Simulation summary

DFT-r2SCAN predicts that tetragonal GdPd2Si2 (#139) has a ΔE for Gd(s) release of 2.72 eV/atom.